Calculated properties

When BaCa2Al (Cmcm) is calculated with HSE06, the lowest zone-center optical phonon frequency (negative if imaginary) is 52.81 cm⁻¹.

We ran rev-vdW-DF2 on LaHAt2 (R3m) and found that its lowest zone-center optical phonon frequency (negative if imaginary) is 53.20 cm⁻¹.